MACE-MPA-0 (machine-learned potential) gives Lu2Cu2O5 (C2/m) a Debye temperature (elastic) of 359.8 K. DFT-PBEsol gives V_Ga× (site 2 of 5) in Ga5Al3As6Sb2 (Pm) (32-atom cell) an average outward displacement of the defect's nearest neighbors of -0.305 Å and a greatest distance moved by any host atom of 0.661 Å.